Simulation summary

| Compound | Space group | Functional | Volume per atom [A^3/atom] |
|---|---|---|---|
| PtPd5P | P4/mmm, no. 123 | DFT (PBEsol) | 14.7 |